Calculated properties

crystal & space group & theory & remark & result \\
\hline
B$_{2}$Co$_{5}$Ta$_{3}$ & P4/mbm, tetragonal & r²SCAN & - & theoretical density 12.40 g/cm^3; decomposition energy (negative if stable) 39 meV per atom; cohesive energy E$_{c}$ 6.36 eV/atom; N(E$_{F}$) 0.26 per eV per atom \\
Fe$_{2}$O$_{5}$Sr$_{2}$ & Ima2, orthorhombic & r2SCAN+U+rVV10 & - & maximum longitudinal piezoelectric coefficient d$_{33}$ 4.51 pC/N; piezoelectric coefficient e$_{33}$ along the direction of its maximum 0.54 C/m²; max. clamped-film piezoelectric constant e31,f 0.76 C/m²; piezoelectric d coefficient for hydrostatic loading 0.7 pC/N; minimum principal converse piezoelectric coefficient d with the field along the polar axis -3.8 pC/N; highest piezoelectric charge constant in shear 9.0 pC/N \\
3R-calcium disilicide & - & rev-vdW-DF2 & - & net magnetic moment μ 0.00 Bohr magnetons per atom \\
GeMoSi & I4mm, tetragonal & r²SCAN & - & principal plasma energy ratio ħω_p,mid/ħω_p,max 0.83; planar-surface α$_{s}$ 52 %; visible light transmittance of a film 200 nm thick 0.00 %; plasmonic figure of merit −ε′/ε″ at 555 nm 0.00; R(555 nm) 55 %; variation of reflectance R with polarisation at 555 nm 12 points \\
In$_{5}$Sr & P6/mmm, hexagonal & r²SCAN & - & net magnetic moment μ 0.00 Bohr magnetons per atom \\
2H-CuO$_{2}$Y & P6$_{3}$/mmc, hexagonal & r2SCANh & without LO-TO splitting & highest-frequency Γ mode without LO–TO splitting 741 1/cm \\
Sn$_{2}$Te$_{3}$ & R$\bar{3}$m, rhombohedral & Boltzmann equation in the hybrid HSE06+D3 & relaxed again to a volume 8% smaller than its try's & coherence fraction κ$_{C}$/κ$_{L}$ at 300 K (HSE06, BTE) 5.34 %; mean frequency-normalised phonon linewidth at 300 K from HSE06 Boltzmann transport 1.78 % \\
AlCuGeS$_{4}$ & I$\bar{4}$, tetragonal & r2SCAN+rVV10 & - & V/N 19.7 Å3/atom \\